Simulation summary

detailed balance with unit sticking on r²SCAN+rVV10//rev-vdW-DF2 gives CH3CH(CH3)CH3 surface species on a Ni2Al3(10-11) slab with aluminum termination (remark: the same calculation in rev-vdW-DF2 missed its lab check on binding energies) a log10(k_des/s⁻¹) at 200 °C of 11.3, a log10(k_des/s⁻¹) at 300 °C of 11.9 and a log10(k_des/s⁻¹) at 400 °C of 12.3.